Simulation summary

AlInCu$_2$O$_4$ (P2/m) by HLE17 (remark: doubtful) → hole effective mass (harmonic mean over directions) 1.685 mₑ
ordered Na$_{0.8}$K$_{0.2}$H (R$\bar{3}$m) by r²SCAN → hole effective mass (harmonic mean over directions) 1.934 mₑ
BiSeO (I4/mmm) by PBEsol+D3 → hole effective mass (harmonic mean over directions) 0.136 mₑ, G$_H$ 16.82 GPa, Hill Young's modulus E$_H$ 47.34 GPa, c$_{11}$ 143.2 GPa, c$_{12}$ 88.76 GPa
GaSeBr (P21/m) by rVV10 → hole effective mass (harmonic mean over directions) 0.629 mₑ, G$_H$ 9.76 GPa, Hill Young's modulus E$_H$ 24.84 GPa, ν (Hill average) 0.273